First-principles data

compound & symmetry & case & method & remark & result \\
\hline
sinoite (Si$_2$N$_2$O) & - & pair made of antisite N on the O sublattice and antisite O on the N sublattice ($\mathrm{N_{O}}$–$\mathrm{O_{N}}$), charge -2, atom: N with 3 Si at 1.68 to 1.79 Å, 2.3 Å from the defect & HSE06 ΔSCF on r²SCAN geometries & such values missed their lab check & N 1s core-level shift relative to the perfect crystal -2.30 eV \\
HCOOH* dissociation into HCO* and OH* on Ir(111) & - & - & harmonic transition-state theory on optB88-vdW//rev-vdW-DF2 & the same calculation in rev-vdW-DF2 missed its lab check on barriers & lg(k$_{fwd}$/s⁻¹) at 200 °C 7.9; lg(k$_{fwd}$/s⁻¹) at 300 °C 8.5; lg(k$_{fwd}$/s⁻¹) at 400 °C 9.0; 300 °C reverse rate constant per site at unit coverages, log10(k/s⁻¹) 10.0; log10 of the reactive sticking coefficient at 300 °C -1.8 \\
diamond (C) & - & Cl at a substitutional site ($\mathrm{Cl_{C}}$), charge -1, spin 1, about C2v symmetry, nucleus: C with 4 C at 1.53 to 1.55 Å, 2.33 Å from the atom with the most spin, mean of 2 alike & r²SCAN on HSE06 geometries & in a test radical the isotropic part was over 25% off the all-electron value & isotropic ¹³C hyperfine coupling constant 10.3 MHz; dipolar ¹³C hyperfine coupling constant T (A∥ = a$_{iso}$ + 2T) 0.83 MHz \\
cubic Cu & Fm$\bar{3}$m & H_i–H_i defect pair, supercell of 108 sites, d(H–H) = 5.07 Å, no host neighbors in common, CN(H–Cu) = 6 each & r2SCAN meta-GGA & not checked against measurements & binding energy E$_b$ (positive values indicate an attractive interaction) -0.015 eV \\
CH$_2$NH adsorbed on δ-Ni$_2$Si(100) (b < a < c setting) with Ni termination & - & - & rev-vdW-DF2 & - & ΔZPE of adsorption 0.08 eV; q$_{ads}$ (Bader) -0.55 e; work function change upon adsorption at one adsorbate per 1.05 nm² -0.54 eV; highest-frequency harmonic mode of the adsorbate 3351 1/cm \\
clean RuAl(110) slab & - & C atom (bonded to F, and to 2 Ru of the surface) of intact adsorbed CF, adsorption density 1.00 nm⁻² & PBEsol ΔSCF on r²SCAN+rVV10 geometries & not checked against measurements; at best metastable, as a reacted form is lower & C 1s BE shift from C with 4 bonded H neighbors in CH$_4$ vapor (WF of the adsorbate-free surface added) -0.37 eV \\
m-phase ZrO$_2$ (P21/c), Sn dopant at 3.12% of cation sites, non-charge-compensated O vacancies at 3.12% of O sites & - & cell and ions relaxed to zero stress, single Zr$_{31}$SnO$_{62}$ SQS cell & GGA-PBEsol & not checked against measurements & shortest axis of the pseudocubic unit cell 5.126 Å; second-longest pseudocubic lattice parameter 5.193 Å; longest cell edge in the pseudocubic setting 5.315 Å \\
clean Si(100)-p(2×2) surface with asymmetric dimers & - & F atom (bonded to Ta, and to Si of the surface) of intact adsorbed TaF5, adsorption density 0.85 nm⁻² & PBEsol ΔSCF on r²SCAN+rVV10 geometries & not checked against measurements; partly dissociated, with a bond stretched by over 18% & F 1s XPS peak shift on the binding-energy scale (zero at F bonded to Ta in gas-phase TaF$_5$, with its heavy neighbor 1.88 Å away) -1.39 eV \\